First-principles data

Compound, Space group, System, Functional, Remark, ²⁹Si A-tensor principal component of least magnitude [MHz], ²⁹Si hyperfine parameter A2 (principal values ordered by magnitude) [MHz], Silicon-29 hyperfine interaction along the principal axis of strongest coupling [MHz]
4H-SiC, P63mc, "Ag on Si's site, 4H polytype, charge +1, spin 1, on the hexagonal site of Si, about C1 symmetry, nucleus: Si with 4 C at 1.85 to 1.89 Å, 1.85 Å from the atom with the most spin", HSE06, the isotropic part lacks core polarization, 10.6, 11.3, 11.7